Simulation summary

GaUCl6 (C2/m, monoclinic); r2SCAN+rVV10; largest sphere-integrated spin magnetic moment: 1.12 Bohr magnetons
La3YMn4Si4 (P4mm, tetragonal); r2SCAN meta-GGA; largest sphere-integrated spin magnetic moment: 3.63 Bohr magnetons; energy of the most stable non-altermagnetic spin configuration with respect to the most stable altermagnetic one: -7.7 meV per magnetic atom
Ca2RuN3 (Cmce, orthorhombic); r2SCAN meta-GGA; largest sphere-integrated spin magnetic moment: 0.28 Bohr magnetons; energy of the most stable non-altermagnetic spin configuration with respect to the most stable altermagnetic one: -16 meV per magnetic atom
BiCuF6 (R-3, rhombohedral); r2SCAN+U; largest sphere-integrated spin magnetic moment: 1.19 Bohr magnetons
Mn4CoAuN2 (P-6m2); r2SCAN meta-GGA; largest sphere-integrated spin magnetic moment: 3.26 Bohr magnetons
V3CrIn2C2 (P3m1, trigonal); r2SCAN meta-GGA; largest sphere-integrated spin magnetic moment: 1.89 Bohr magnetons
Ti2CuAl (P4/mmm, tetragonal); r2SCAN meta-GGA; largest sphere-integrated spin magnetic moment: 0.59 Bohr magnetons
Ti2Mn2Rh2GaAl (P-4m2, tetragonal); r2SCAN meta-GGA; largest sphere-integrated spin magnetic moment: 3.59 Bohr magnetons; energy of the most stable non-altermagnetic spin configuration with respect to the most stable altermagnetic one: -24 meV per magnetic atom
Sr2AlTiS5 (Cmc21); r2SCAN meta-GGA; largest sphere-integrated spin magnetic moment: 0.79 Bohr magnetons; mean spin splitting ⟨ΔE_s⟩ of the filled bands (topmost 1 eV): 0.001 eV; mean spin-splitting energy over the first 1 eV of the unoccupied bands: 0.001 eV; energy of the most stable non-altermagnetic spin configuration with respect to the most stable altermagnetic one: 0.0 meV per magnetic atom
CrPd7Cu4 (C2/m, monoclinic); r2SCAN meta-GGA; largest sphere-integrated spin magnetic moment: 3.12 Bohr magnetons
TiCuGa (P-6m2, hexagonal); r2SCAN meta-GGA; largest sphere-integrated spin magnetic moment: 0.40 Bohr magnetons
V5Mn4P4 (I4/m, tetragonal); r2SCAN meta-GGA; largest sphere-integrated spin magnetic moment: 2.27 Bohr magnetons; energy of the most stable non-altermagnetic spin configuration with respect to the most stable altermagnetic one: -86 meV per magnetic atom
YMnGe (P4/nmm, tetragonal); r2SCAN meta-GGA; largest sphere-integrated spin magnetic moment: 3.78 Bohr magnetons
Mn2(SO4)(OH)2 (C2/c, monoclinic); r2SCAN+U; largest sphere-integrated spin magnetic moment: 4.21 Bohr magnetons; energy of the most stable non-altermagnetic spin configuration with respect to the most stable altermagnetic one: -1.1 meV per magnetic atom
KLiMnI4 (I-4, tetragonal); r2SCAN+U+rVV10; largest sphere-integrated spin magnetic moment: 4.56 Bohr magnetons
VMn3Ga2C2 (P3m1); r2SCAN meta-GGA; largest sphere-integrated spin magnetic moment: 2.56 Bohr magnetons